compound, symmetry, system, method, remark, unrelaxed work of separation (both surfaces combined) [J/m2], "ideal cleavage strength (rigid separation, estimated at the opening where the r2SCAN stress peaks) [GPa]"
SrO, Fm-3m, "decohesion between adjacent (211) planes, cleavage across an interplanar gap of 1.05 Å, exposing Sr and O atoms on each side", r²SCAN+rVV10 on r²SCAN geometries, not checked against measurements, 5.33, 23.9
HfSi2, Cmcm, "cleavage on the (100) plane, C49 structure, axes c < a < b, a cut that shares one atomic plane's atoms between the two sides, with 1 Hf and 1 Si per cell outermost on one side and 1 Hf and 3 Si per cell on the other", RPBE on rescaled r²SCAN geometries, "not checked against measurements; may be of another magnetic state; this cut was chosen for its relaxed work, and a flat one may break fewer bonds", 3.78, 23.8
MoSi2, P6_222, "decohesion between adjacent (10-11) planes, C40 structure, cleavage through an atomic plane whose atoms are apportioned to both fragments, Si termination on both faces", r²SCAN+rVV10 on r²SCAN geometries, "not checked against measurements; r2SCAN probably overstates the clean faces' magnetism; treated as a metal, though r2SCAN gives it a small gap; this cut was chosen for its relaxed work, and a flat one may break fewer bonds", 5.34, 37.2